compound; system; method; remark; result
SiO2 on Si(110); "O vacancy (charge 0; 3.4 Å into the amorphous SiO2 from the interface; nearest its centre are Si at 1.4 Å, Si at 1.4 Å and O at 2.4 Å) in a stack"; PBEsol on HSE06 geometries; "atoms' shifts narrowly missed their lab check; one small model of the interface"; "defect-induced initial-state Si 2p binding-energy shift averaged over 2 atoms 1.4 Å from the defect center -0.11 eV; defect-induced initial-state O 1s binding-energy shift for one atom 2.4 Å from the defect center (lower-valued of 2 site types at that distance) 0.00 eV; defect-induced O 1s XPS binding energy shift in the initial-state approximation for the one atom of the higher-valued of 2 types located 2.4 Å from the center of the defect 0.10 eV; initial-state shift in the 1s binding energy of one oxygen atom caused by the defect centered 2.5 Å away 0.08 eV; defect-induced initial-state O 1s binding-energy shift averaged over 3 atoms 2.6 Å from the defect center -0.02 eV; initial-state shift in the 2p binding energy of one silicon atom caused by the defect centered 3.2 Å away -0.04 eV"
Hf₀.₅Zr₀.₅O₂ on Si(001) with an interfacial SiO₂ layer; "O vacancy (charge 0; 0.1 Å into the amorphous SiO2 from the Si/SiO2 interface at the channel's upper face; nearest its centre are Si at 1.3 Å, Si at 1.3 Å and O at 2.2 Å) in a stack"; PBEsol on HSE06 geometries; "atoms' shifts narrowly missed their lab check; one small model of the interface"; "defect-induced initial-state Si 2p binding-energy shift averaged over 2 atoms 1.3 Å from the defect center -0.17 eV; initial-state shift in the 1s binding energy of one oxygen atom caused by the defect centered 2.2 Å away 0.12 eV; initial-state shift in the 1s binding energy of one oxygen atom caused by the defect centered 2.3 Å away 0.11 eV; defect-induced initial-state Si 2p binding-energy shift averaged over 2 atoms 3.1 Å from the defect center 0.08 eV; defect-induced initial-state Si 2p binding-energy shift averaged over 2 atoms 3.2 Å from the defect center 0.11 eV; initial-state shift in the 2p binding energy of one silicon atom caused by the defect centered 3.5 Å away 0.04 eV"